Calculated properties

1. gaseous GaCl(AsH3), name: (arsine)chlorogallium: binary-encounter-Bethe (BEB) theory on G0W0 levels//ωB97X-D3(BJ) (remark: not checked against measurements) total electron-impact ionization cross section at 70 eV 12.6 Å², total electron-impact ionization cross section at 100 eV 11.8 Å², total electron-impact ionization cross section at 200 eV 9.05 Å², total electron-impact ionization cross section at 500 eV 5.32 Å², total electron-impact ionization cross section at 1000 eV 3.28 Å²
2. gaseous SiClI, name: chloroiodosilylene: binary-encounter-Bethe (BEB) theory on G0W0 levels//ωB97X-D3(BJ) (remark: not checked against measurements) total electron-impact ionization cross section at 70 eV 12.4 Å², total electron-impact ionization cross section at 100 eV 11.4 Å², total electron-impact ionization cross section at 200 eV 8.29 Å², total electron-impact ionization cross section at 500 eV 4.55 Å², total electron-impact ionization cross section at 1000 eV 2.68 Å²
3. gaseous IrFCl2, name: dichlorofluoroiridium: binary-encounter-Bethe (BEB) theory on G0W0 levels//ωB97X-D3(BJ) (remark: not checked against measurements) total electron-impact ionization cross section at 70 eV 13.5 Å², total electron-impact ionization cross section at 100 eV 13.3 Å², total electron-impact ionization cross section at 200 eV 10.8 Å², total electron-impact ionization cross section at 500 eV 6.50 Å², total electron-impact ionization cross section at 1000 eV 3.97 Å²
4. gaseous NbH3, name: niobium trihydride: binary-encounter-Bethe (BEB) theory on G0W0 levels//ωB97X-D3(BJ) (remark: not checked against measurements; a structure keeps a stray imaginary mode) total electron-impact ionization cross section at 70 eV 7.76 Å², total electron-impact ionization cross section at 100 eV 7.25 Å², total electron-impact ionization cross section at 200 eV 5.48 Å², total electron-impact ionization cross section at 500 eV 3.12 Å², total electron-impact ionization cross section at 1000 eV 1.86 Å²
5. gaseous MoBr(CO), name: bromo(carbonyl)molybdenum: binary-encounter-Bethe (BEB) theory on G0W0 levels//ωB97X-D3(BJ) (remark: not checked against measurements) total electron-impact ionization cross section at 70 eV 13.5 Å², total electron-impact ionization cross section at 100 eV 12.9 Å², total electron-impact ionization cross section at 200 eV 10.1 Å², total electron-impact ionization cross section at 500 eV 5.90 Å², total electron-impact ionization cross section at 1000 eV 3.57 Å²
6. gaseous IrBr3, name: iridium tribromide: binary-encounter-Bethe (BEB) theory on G0W0 levels//ωB97X-D3(BJ) (remark: not checked against measurements) total electron-impact ionization cross section at 70 eV 19.1 Å², total electron-impact ionization cross section at 100 eV 18.0 Å², total electron-impact ionization cross section at 200 eV 13.7 Å², total electron-impact ionization cross section at 500 eV 7.84 Å², total electron-impact ionization cross section at 1000 eV 4.70 Å²
7. gaseous WF5, name: tungsten pentafluoride: binary-encounter-Bethe (BEB) theory on G0W0 levels//ωB97X-D3(BJ) (remark: not checked against measurements) total electron-impact ionization cross section at 70 eV 9.21 Å², total electron-impact ionization cross section at 100 eV 9.93 Å², total electron-impact ionization cross section at 200 eV 9.20 Å², total electron-impact ionization cross section at 500 eV 6.13 Å², total electron-impact ionization cross section at 1000 eV 3.91 Å²
8. gaseous SiHFCl, name: chlorofluorosilyl radical: binary-encounter-Bethe (BEB) theory on G0W0 levels//ωB97X-D3(BJ) (remark: not checked against measurements) total electron-impact ionization cross section at 70 eV 7.59 Å², total electron-impact ionization cross section at 100 eV 7.44 Å², total electron-impact ionization cross section at 200 eV 5.97 Å², total electron-impact ionization cross section at 500 eV 3.54 Å², total electron-impact ionization cross section at 1000 eV 2.15 Å²